Calculated properties

Q: What does PBE0-D3(BJ) give for gaseous CoCl2(NCMe) (NCMe: acetonitrile)?
A: The energy of the BS doublet above the quartet is 80.3 kJ/mol.